First-principles data

thermal ALD cycle TaI$_{5}$ → purge → SiHCl$_{3}$ → purge → H$_{2}$ → purge for TaSi$_{2}$ on the Si-terminated (10$\bar{1}$2) surface of TaSi$_{2}$, doses: 10 Pa for 2 s then 100 Pa for 10 s then 100 Pa for 10 s, with 5 s purges by a mean-field microkinetic model on optB88-vdW//rev-vdW-DF2 (worse than guessing on published processes) (remark: this model missed its lab check; growth from the precursor alone may be false; saturation is unsure, as dense layers rebuild the surface; no growth of TaSi2, with solid Ta3I7 favoured; that may be false, as this functional puts deposition too far uphill; the outcome rests on a by-product's vapour pressure, which is very unsure) → net Si loading per cycle at T = 200 °C 0.00 atoms/nm², net Ta loading per cycle at T = 200 °C 0.00 atoms/nm²
unsupported (10$\bar{1}$0) nanosheet of 6 cation layers taken from the wurtzite polymorph of GaN (P6_3mc), 2×1 supercell, 3 H$_{2}$O adsorbed on each surface per 33 Å² cell by one-shot HSE06 on r2SCAN+rVV10 orbitals and geometries (remark: the same calculation in r2SCAN+rVV10 missed its lab check) → E$_{surf}$ (mean of both faces, relative to the crystal and free H2O at 0 K) -0.78 J m⁻², energy of adsorption on the initially bare film, per H$_{2}$O (negative when energetically favoured) -1.771 eV
trisilylamine adsorbed on amorphous HfO2 with 6.7 OH per nm², adsorbed as the whole molecule, 0.84 per square nanometre by rev-vdW-DF2//r2SCAN+rVV10 (remark: not checked against measurements; one small patch, and a learned potential made the glass) → E$_{ad}$ (negative values indicate attraction to the surface) -0.69 eV
gallium zinc oxide (amorphous, 1 Ga per 2 Zn), Zn atom (bonded to 5 O at 1.95 to 2.38 Å), quenched structure 2, no defects by HSE06 on r2SCAN geometries (remark: such values missed their lab check; a learned potential made the glass) → ⁶⁷Zn C_Q 23.2 MHz
a polycrystalline C54 TiSi2 interconnect line with a 1 nm nonconducting liner, trench twice as deep as wide, 295 K, diffuse walls, grain length a third of the conductor's width by PBEsol + a Boltzmann-Landauer line model (remark: not checked against measurements; some of the line model's inputs missed their lab checks) → R/L at 12 nm trench width 3530 Ω/μm
3C-SiC in F-43m, Ru on Si's site by DFT-HSE06 → minimum Ru–C interatomic distance in charge state +2 1.92 angstrom, off-centre displacement of the Ru atom at charge +2 0.01 angstrom, minimum Ru–C interatomic distance in charge state +1 1.95 angstrom, off-centre displacement of the Ru atom at charge +1 0.00 angstrom, minimum Ru–C interatomic distance in charge state 0 1.97 angstrom, off-centre displacement of the Ru atom at charge 0 0.01 angstrom
amorphous SiO₂ substrate (OH coverage 4.1 nm⁻²) on which Mo(CO)₆ has reacted to give surface-bound Mo(CO)₅ and free CO, H2 adsorbed, 1.45 nm² cell, gas at 10 Pa by transition-state theory on rev-vdW-DF2//r2SCAN+rVV10 (remark: not checked against measurements; one patch of a glass that a learned potential made; the slab has a lower form) → log10 of the equilibrium fractional coverage by the intact molecule at 250 °C, ignoring reactions -5.8
substitutional Br on the Se site in freestanding InSe monolayer by DFT-HSE06 (remark: depends on the cell's size; not checked against measurements) → ΔH$_{f}$ for q = 0 with solid Br and solid Se as reservoirs 1.11 eV
NH2NH adsorbed on Rh(211) by RPBE//rev-vdW-DF2 (remark: the same calculation in rev-vdW-DF2 missed its lab check) → energy of formation from NH$_{3}$(g) and H$_{2}$(g) 1.30 eV
bare W(110), reaction SiH(NMe2)3 → Si(NMe2)3* + H* (SiH(NMe2)3 = tris(dimethylamino)silane) at a full inhibitor layer of butanethiol (bound by BuSH → C4H9* + S* + ½ H2; 2.7 per nm²), 1.48 nm² cell, gas at 10 Pa by transition-state theory on optB88-vdW//r2SCAN+rVV10 (remark: not checked against measurements; with estimated vibrations) → Arrhenius activation energy for reaction from the adsorbed state (250 °C) 1.67 eV, log10 of the forward rate constant from the adsorbed state (s⁻¹) at 250 °C -5.8, base-10 logarithm of the reverse rate coefficient in s⁻¹ at 250 °C -1.8, log10 of the reaction probability per impingement at T = 250 °C -14.7
Al5Mo in R-3c, interstitial O by DFT-PBEsol (remark: not checked against measurements) → ΔE$_{f}$ relative to the most stable O site (Al-rich limit set by E$_{f}$ = 0 for a native defect) 0.00 eV, ΔE$_{f}$ relative to the most stable O site (Mo-rich limit set by E$_{f}$ = 0 for a native defect) 0.00 eV, defect formation energy relative to the lowest-energy O site, with chemical potentials halfway between their extremes 0.00 eV
gas-phase reaction Ge(OtBu)4 + NH3 → Ge(NH2)(OtBu)3 + tBuOH by transition-state theory on r2SCAN-D4//PBE0-D3(BJ) (remark: not checked against measurements; the barrier from the reactants' complex may be much higher) → base-10 logarithm of the per-molecule reaction rate in s⁻¹ at 200 °C and p(co-reactant) = 100 Pa -8.9, base-10 logarithm of the per-molecule reaction rate in s⁻¹ at 300 °C and p(co-reactant) = 100 Pa -6.9, base-10 logarithm of the per-molecule reaction rate in s⁻¹ at 400 °C and p(co-reactant) = 100 Pa -5.5
interface between bcc tantalum (110) and fcc aluminum (111), lower crystal first, 5:6 ratio of surface cells, max. strain 2.3%, 19° between close-packed directions of adjacent crystals by PBEsol with spin–orbit coupling + Landauer transport (remark: the same calculation in r2SCAN missed its lab check; an idealized interface) → resistance–area product (RA) 1.01 fΩ m², electron reflection coefficient R (mean), bottom Ta side incidence 64.4 %, average electron reflection coefficient, incident from the top Al 59.3 %, Landauer conductance per unit cross-sectional area 0.6152 ×10¹⁵ S/m²
single C adatom on clean tetragonal W$_{2}$N(001) (β-Mo$_{2}$N structure) by RPBE (remark: the same calculation in r2SCAN+rVV10 missed its lab check on barriers; the adatom is metastable, as it's lower once it enters or rearranges the surface; the surface is metastable, as it has a lower form) → activation energy for adatom hopping along the easiest direction 1.124 eV
low-density amorphous structure of InGaZnO$_{4}$ at 5.53 grams per cubic centimetre, O atom (bonded to 2 In, 1 Ga and 1 Zn at 1.92 to 2.18 Å), quenched structure 2, no defects by r2SCAN with semicore states (remark: such values missed their lab check; a learned potential made the glass) → oxygen-17 quadrupolar coupling C_Q -2.42 MHz
reaction Ru(EtCp)2* → Ru(cyclo[C(CHCH3)CHCHCHCH])(EtCp)* + H* on Ru(0001) precovered with 5.0 H per nm², slab area 1.59 × 10⁻¹⁴ cm² per cell by optB88-vdW//rev-vdW-DF2 (remark: the same calculation in rev-vdW-DF2 missed its lab check on clean surfaces' barriers; the search may have missed a lower arrangement of the layer) → activation energy from the adsorbed reactant 0.61 eV, E$_{TS}$(covered) − E$_{TS}$(clean), both relative to the gas phase 0.09 eV